Computed values

We ran ωB97M-V/SMD//B3LYP-D4 on the aqueous cleavage of the Si-O bond of Si(OH)F2-OH by HO2⁻ (keeping its O-O bond) (associative pathway, 3 additional explicit waters, etchant concentration 1 mol/L) (remark: this method missed its lab check) and found that its gas-phase electronic contribution to the activation free energy at 25 °C is 102.1 kJ mol⁻¹, its continuum solvation contribution to the Gibbs energy of activation at 25 °C is -1.5 kJ mol⁻¹, its contribution of the zero-point energy change to the free energy of activation at 25 °C is -10.1 kJ mol⁻¹, its thermal enthalpy contribution to the Gibbs free energy of activation at 25 °C is 0.5 kJ mol⁻¹ and its -TΔS term in the Gibbs free energy barrier at 25 °C is 0.2 kJ mol⁻¹.

When an O atom (bonded to 4 In; 3.77 Å from the defect) at interstitial H (charge -1; as H on metal; nearest metals In at 1.9 Å, In at 2.0 Å, In at 2.8 Å, In at 3.0 Å and In at 3.3 Å) in amorphous In2O3 is calculated with LAK on r2SCAN geometries (remark: such values missed their lab check; a learned potential made the glass; usually not the lowest form at this charge), the C_Q(¹⁷O) is 1.84 MHz.